DFT results

crystal  space group  system  theory  remark  result
amorphous InGaZnO4 with 6.9 OH per nm²  -  Zr atom (in C6H16N2Zr; bonded to 2 N, and to 2 O of the surface) of the adsorbed product of the step O-H* + O-Zr(NEtMe)3* → (O)2Zr(NEtMe)2* + HNEtMe (earlier: Zr(NEtMe)4 binds at O-H and loses NEtMe as HNEtMe), coverage 0.86 per nm²  PBEsol ΔSCF on r2SCAN+rVV10 geometries  its lab check passed, but had no case like this; one small patch, and a learned potential made the glass; the surface is metastable, as it has a lower form; its calibration, in a metal, may not carry over; the product may have lower forms; less sure for a transition metal in a compound  core-level Zr 3d5/2 binding energy (from the vacuum level of the adsorbate-free surface, calibrated to one measured line) 184.89 eV
β-Si3N4  P63/m  Al on Si's site next to Al on Si's site, charge -1, spin 1/2, about Cs symmetry, nucleus: Si with 4 N at 1.74 Å, 3.33 Å from the atom with the most spin, mean of 2 alike  r2SCAN on HSE06 geometries  -  net spin on the atom (in its Voronoi cell) 0.000 electrons
gallium vacancy near the heterointerface of pseudomorphic Al0.25Ga0.75N grown on GaN(0001)  -  d = 4.2 Å from interface 2 into GaN, (000-1) N-face of GaN abutting Al0.25Ga0.75N, NN: 4 N  HISS  one site in one model; the defect moves or rebonds away from this site; includes a wider rearrangement of the stack; the same calculation in HSE06 missed its lab check  effective correlation energy U (charge +3) 1.17 eV
monoclinic β-Ga2O3 (C2/m) with 4.17% of the Ga atoms replaced by V (1.6×10²¹ cm⁻³)  -  neutral dopant in a periodic supercell, site coordinated by 6 O, undoped r2SCAN lattice parameters, Cs site symmetry, without SOC  r2SCAN meta-GGA  not checked against measurements  magnetic moment per dopant 2 μB; magnetic moment on V 1.85 μB; magnetic moment on V's neighbors -0.03 μB
H2O* on Si-terminated IrSi(011) (b < a < c) at a preadsorbed Si coverage of 15.3 nm⁻²  -  1.57 nm² of surface per periodic cell  RPBE//rev-vdW-DF2  the same calculation in rev-vdW-DF2 missed its lab check on clean surfaces; the surface itself rearranges; the layer is metastable  adsorption energy (negative if bound) -0.09 eV; change in adsorption energy from the clean surface (positive if weaker) 0.23 eV
anatase titanium dioxide  -  substitutional Ca on the Ti site  r2SCAN meta-GGA  -  distance from the Ca atom to its nearest neighbour, O (charge 0) 2.13 Å; displacement of the Ca atom from the lattice site (charge 0) 0.22 Å
Ruddlesden-Popper Sr5Ti4O13 supercell (2 f.u.) containing 1 La and 1 Na on the Sr sublattice  -  minimum-energy arrangement found, unstressed, space group C2, Ruddlesden-Popper parent axes a ≤ b  DFT-LDA  not checked against measurements; its symmetry isn't settled  lattice constant a 3.831 Å; lattice constant b 3.831 Å; lattice constant c 35.684 Å; volume per formula unit 261.81 Å³; mean bond angle at the anions that join octahedra 170.1 degrees
a-InGaO (In:Ga = 2:1)  -  O atom (bonded to 2 In and 1 Ga; 2.76 Å from the defect) at interstitial H (charge +1; as a hydroxyl; nearest metals Ga at 2.2 Å, Ga at 2.5 Å, In at 2.7 Å, In at 2.8 Å and Ga at 2.8 Å)  HSE06 on r2SCAN geometries  such values missed their lab check; a learned potential made the glass  quadrupole coupling C_Q of ¹⁷O 4.71 MHz
zincblende silicon carbide  -  substitutional Be on the Si site, 3C polytype, charge -1, spin 1/2, about C3v symmetry, nucleus: Be with 3 C at 1.82 to 1.83 Å, part of the defect, 2.3 Å from the atom with the most spin  HSE06 hybrid DFT  -  net p spin on the atom (in its PAW sphere) 0.019 electrons
polar orthorhombic (Pca21) ZrO2 with uncompensated vacancies on 3.12% of the O sites  -  clamped to the polar phase's (111) plane at 0% biaxial strain, in its own lowest orientation, Zr32O62 cell  DFT (PBEsol)  not checked against measurements  energy relative to the polar Pca21 film 0.0 meV per formula unit
hydroxylated monoclinic ZrO2(001), with 7.5 bridging OH per nm²  -  Al atom (in CH3AlCl; bonded to C and Cl, and to 3 O of the surface) of the adsorbed product of the step O-H* + AlMe2Cl → O-AlMeCl* + CH4, coverage 0.93 per nm²  PBEsol ΔSCF on r2SCAN+rVV10 geometries  not checked against measurements; the product may have lower forms  core-level Al 2p3/2 binding-energy shift (relative to Al bonded to 2 C and Cl in gaseous AlMe2Cl) -2.09 eV
amorphous In-Ga-Zn-O (In:Ga:Zn = 3:1:2)  -  O atom (of a hydroxyl; neighbours Ga at 1.86 Å (which has 5 O), In at 2.11 Å (6 O); H at 1.015 Å; 1.01 Å from the defect) at interstitial H (charge +1; as a hydroxyl; nearest metals Ga at 2.3 Å, In at 2.7 Å, In at 2.7 Å, In at 2.9 Å and In at 2.9 Å)  LAK with a full core hole on r2SCAN geometries  such values missed their lab check; a learned potential made the glass; includes a lasting rearrangement of the glass  shift of the onset of the O K-edge absorption (relative to the same atom without the defect) 1.52 eV; shift of the centroid of the O K-edge absorption (relative to the same atom without the defect) 1.58 eV
ZB ZnO containing 4.17% sodium and 4.17% indium (cation basis)  -  stress-free, Zn44Na2In2O48 SQS supercell, one configuration  HSE06 on r2SCAN+rVV10 geometries  not checked against measurements  energy relative to the wurtzite phase 35.4 meV per formula unit
polar o-HfO2 with 12.5% of the cations replaced by Ho and 3.12% of the O sites left vacant as compensation  -  stress-free, Hf28Ho4O62 SQS supercell, one configuration  r2SCAN+rVV10  not checked against measurements  Hill bulk modulus 213 GPa; Hill shear modulus 94 GPa
wurtzite zinc oxide  P63mc, No. 186  F in an interstitial position, defect charge of -1  PBEsol (partly with r2SCAN force constants) + T-matrix  not checked against measurements; the defect's scattering is probably a little low; a charged defect's resonance can depend on the cell's size  lowest resonant phonon-scattering frequency (sharp or broad, from the scattering phase shifts) 3.9 THz
the aqueous cleavage of the In-As bond of In(OH)2(H2O)-AsH2 (a cluster model of InAs) by acetic acid  -  3 further explicit waters, etchant at 1 mol/L, a path on which the metal first binds the new group  ωB97M-V/C-PCM//B3LYP-D4  this method missed its lab check; includes the metal's uptake of water; the metal may hold too few waters  Gibbs energy of the reactant complex relative to the separated reactants (25 °C) -30.0 kJ/mol; Gibbs energy of the first transition state relative to the separated reactants (In-O forms, 25 °C) -20.7 kJ/mol; Gibbs energy of the third transition state relative to the separated reactants (In-As breaks, 25 °C) 4.2 kJ/mol